Compound; Method; Shortest Sn-N bond in the coordination sphere of the central atom [Å]; max. Sn-N bond length (central atom to ligand) [Å]; q(Sn) of the central atom, IAO [e]; Atoms-in-molecules (AIM) charge of the central Sn atom [e]
gaseous Sn(NEtMe)4; PBE0-D3(BJ); 2.018; 2.042; 1.46; 2.18